{"formula": "bare Si(100) in the p(2×2) buckled-dimer reconstruction", "case": "Cl atom (bonded to Si of the surface; one of 2 alike) of reacted ZrCl4 (split into Cl2Zr (on Si) and 2 × Cl (on Si)), coverage 0.85 per nm²", "xc": "r²SCAN+rVV10", "remark": "other products may be lower", "Cl–Si bond length to the surface [Å]": 2.07, "perpendicular height above the outermost heavy atom of the adsorbate-free substrate [Å]": 1.6}